Computed values

At the r2SCAN level, TaRuCoGa (space group P-43m, No. 215) (remark: doubtful: it includes the strain energy of another functional's geometry) shows an energy relative to the F-43m ordering of -38.54 meV atom⁻¹. At the MS0 level, LiNbCoAl (space group P4₂/mmc, No. 131) (remark: doubtful: it includes the strain energy of another functional's geometry) shows an energy relative to the F-43m ordering of 153.2 meV atom⁻¹.